compound & symmetry & case & functional & remark & ΔE$_f$ [eV] \\
\hline
CdZn5S5Se & Cm & neutral Zn vacancy (site 2 of 5), 36-atom cell, from the pure elements & optB88-vdW & doubtful: it includes the strain energy of another functional's geometry & 3.8 \\
SnPbS$_2$ & C2/m, No. 12 & Pb$_{\mathrm{S}}^{0}$ defect (site 4 of 4), vs. pure elements, 48 atoms/cell & optB88-vdW & doubtful: it includes the strain energy of another functional's geometry & 3.3 \\